Computed values

compound; system; functional; remark; result
missing O atom with N added, near the boundary of amorphous HfO2 on amorphous SiO2; 0.3 Å into the a-HfO2 from interface 1; HSE06; "one site in one model; the glass itself may hold the carrier; this method missed its lab check"; thermodynamic charge-state transition energy (+2/+1) measured from the valence band top of amorphous HfO2 0.96 eV
bare Pt(111) slab; "Cl atom (in Cl4W; bonded to W; one of 3 alike) of the adsorbed product of the step WCl5 → WCl4* + Cl*, θ = 0.94 nm⁻²"; r²SCAN ΔSCF on r²SCAN+rVV10 geometries; "not checked against measurements; the program warned about the relaxation's electronic state; the product may have lower forms"; "ΔBE(Cl 2p3/2) vs. Cl bonded to H in HCl(g) (adsorbate-free surface work function Φ added) -3.59 eV; Cl 2p3/2 BE shift, initial-state part (adsorbate-free surface WF added, reference: Cl bonded to H in gas-phase HCl) 0.60 eV; Cl 2p3/2 BE shift due to final-state effects, referenced to Cl bound to H in HCl vapor (WF of the adsorbate-free surface added to the BE) -4.19 eV"
wurtzite AlN; pair made of a B atom occupying an Al lattice site and a Mg atom occupying an Al lattice site (B_Al–Mg_Al), charge -1, atom: B with 4 N at 1.59 to 1.73 Å, part of the defect; HSE06 ΔSCF on r²SCAN geometries; such values missed their lab check, which had only other elements; B 1s core-level shift with respect to B_Al in the 0 charge state -0.61 eV
clean monoclinic ZrO2(-111) surface; "Cl atom (bonded to Si, and to Zr of the surface; Cl-Si 2.15 Å, Cl-surface Zr 2.81 Å) of intact adsorbed SiHCl3, θ = 0.75 nm⁻²"; r²SCAN+rVV10; at best metastable, as a reacted form is lower; height along the surface normal, measured from the adsorbate-free slab's topmost heavy atom 1.5 Å